First-principles data

When the Ta-Co-Ir compound TaCoIr2 (space group P4/mmm, no. 123) is calculated with r2SCAN, the shear modulus G is 159 GPa and the E-modulus is 401 GPa. We ran HSE06 on Ba3ThS7 (space group Imm2) and found that its computed bandgap energy is 2.89 eV. We ran r2SCAN on orthorhombic ZnTa2O6 and found that its formation enthalpy is -2.79 eV atom⁻¹. When MnSn2O5 (manganese tin oxide) (space group Cmcm, no. 63) is calculated with HSE06, the formation enthalpy is -1.70 eV atom⁻¹. When LiMnCrO4 (lithium manganese chromium oxide) (space group P4122, no. 91) is calculated with r2SCANh, the volume per atom is 9.7 Å³/atom. When an Au2 O3 Si1(101) slab (space group P41, no. 76) is calculated with r2SCAN, the surface energy γ is 0.62 J m⁻². When the La-Pb-Bi compound La2PbBi (space group Cmcm, no. 63) is calculated with r2SCAN+rVV10, the volume per atom is 34.9 Å³/atom. When a Cs1 Cu1 S1 Se2 Th1(010) slab (space group Cmcm, no. 63) is calculated with r2SCAN, the ionization potential (IP) is 2.76 eV. We ran r2SCAN on the La-Tl compound La5Tl3 (space group I4/mcm, no. 140) and found that its total magnetic moment per atom is 0.14 μB per atom. When ZrTiN2 (zirconium titanium nitride) (space group P63/mmc, no. 194) is calculated with r2SCAN, the volume per atom is 10.9 Å³/atom. When Ga1 Ge1 Pt1 Se6 (space group Cm, no. 8) is calculated with r2SCAN+D4, the volume per atom is 21.3 Å³/atom. When a Cd1 Ge1 Li2 S2 Se2(010) slab (space group Pmn21, no. 31) (against: water) is calculated with band alignment (HSE06, as a correction to r2SCAN+rVV10), the height of the HSE06 conduction band edge above the water reduction level at pH 7 is 0.71 eV, the depth of the valence band edge below the water oxidation level at pH 7 with the HSE06 hybrid functional is 1.21 eV and the HSE06 limiting driving force for water splitting at pH 7 on the most stable surface is 0.71 eV.